DFT results

We ran PBE0-D3(BJ)//ωB97X-D3(BJ) on the gas-phase reaction HfI4 + Si(OH)(NH2)3 → Hf(OSi(NH2)3)I3 + HI (second reactant: a molecular model of a silanol on nitride; surface modeled: silicon nitride) (remark: not checked against measurements; the new group bends back onto the metal, which a surface may not allow) and found that its reaction enthalpy at 298 K is -57.3 kJ/mol.
When RuO(OH) adsorbed on Ru(0001) is calculated with rev-vdW-DF2, the net Bader charge on the adsorbate is -0.67 e, the work function change on adsorption (one adsorbate per 1.02 nm²) is -0.20 eV and the highest harmonic wavenumber of the adsorbate is 3588 cm-1.